[DFT (r2SCAN)] YAgSe2 [No. 12], -3% isotropic strain within the (100) plane: V/N = 25.2 Å³ per atom
[EAM (force field)] Ti3Co5Al4 [No. 25] (remark: doubtful: it relaxed to a cell whose proportions differ from the given one's by over 8%): V/N = 14.5 Å³ per atom
[PET-MAD-S 1.6 (machine-learned potential)] Cs2SH2Br4 [I4/mmm]: elastic stiffness constant C44 = 4.90 GPa, Poisson's ratio (Voigt–Reuss–Hill average) = 0.269, aggregate compressional wave velocity VP = 2.136 km s⁻¹, transverse wave speed cT in a polycrystalline solid = 1.202 km s⁻¹, Debye temperature from elastic constants = 124.5 K
[DFT (PBEsol)] ScRhSnAl4 [P4/mmm]: elastic stiffness constant C33 = 189.6 GPa, elastic stiffness constant C44 = 38.34 GPa, Poisson's ratio (Voigt–Reuss–Hill average) = 0.293, aggregate compressional wave velocity VP = 5.799 km s⁻¹, transverse wave speed cT in a polycrystalline solid = 3.135 km s⁻¹, Debye temperature from elastic constants = 400.2 K
[DFT (PBEsol)] SnSiCo6Ge4 [P6/mmm]: V/N = 13.7 Å³ per atom
[DFT-LDA] GeRhF6 [No. 148]: electronic DOS in a window of about ±0.2 eV centered on the Fermi energy = 0.436 states/eV per atom, spin polarization near the Fermi level = 76.38 %, largest atomic spin magnetic moment = 0.781 μB
[DFT (PBEsol)] Ti6VCrMn8 [No. 139]: V/N = 12.3 Å³ per atom
[hybrid DFT (HSE06)] Cs2RbTaS2Se2 [P2]: V/N = 38.6 Å³ per atom
[MACE-MPA-0 (machine-learned potential)] NaLaHf2O6 [No. 123]: elastic stiffness constant C44 = 61.03 GPa, Poisson's ratio (Voigt–Reuss–Hill average) = 0.301, aggregate compressional wave velocity VP = 6.153 km s⁻¹, transverse wave speed cT in a polycrystalline solid = 3.282 km s⁻¹, Debye temperature from elastic constants = 454.6 K
[vdW-DF3-opt2] Sr2WO4 [No. 139], +1% isotropic strain within the (100) plane: V/N = 14.3 Å³ per atom
[hybrid DFT (HSE06)] GeSi6C [No. 38], [001] axis strained uniaxially by -1.5%: electronic DOS in a window of about ±0.2 eV centered on the Fermi energy = 0.035 states/eV per atom
[DFT (PBEsol)] In3BP4 [Imm2], +2.4% biaxial strain in the (001) plane: electronic DOS in a window of about ±0.2 eV centered on the Fermi energy = 0.076 states/eV per atom, E_strain = 5.165 meV atom⁻¹, average in-plane stress (tensile positive) = 1.658 GPa
[DFT (r2SCAN)] MgAg4As2 [No. 166]: electronic DOS in a window of about ±0.2 eV centered on the Fermi energy = 0.099 states/eV per atom
[PBEsol+DMFT] W2Fe3As [No. 194], at the lattice parameters of W2Fe3P: largest local d moment surviving at long times in the paramagnet = 0.517 μB, largest instantaneous d-shell magnetic moment = 1.791 μB, quasiparticle mass renormalization = 1.559
[vdW-DF2] lead oxalate [No. 15], +0.8% isotropic strain within the (010) plane (remark: doubtful): harmonic average of the effective mass of holes over crystal directions = 1.661 m_0
[vdW-DF2] copper germanium selenide [No. 9], shear strain of +1.2% between the [100] and [010] directions: E_strain = 0.262 meV atom⁻¹, shear stress τ = 0.281 GPa